First-principles data

r2SCAN+rVV10 run on initially bare 4H-SiC(11-20) after adsorption of 22.4 F per nm², surface area of 1.07 nm² per cell (remark: a rebuilt layer, which a real surface needn't reach; from a provisional projection) finished: arithmetic mean of the F-Si ICOHP over added F atoms bonded to 1 Si = -9.00 eV, ICOBI-derived mean bond order of F–Si bonds formed by added F having 1 Si in the first coordination shell = 0.68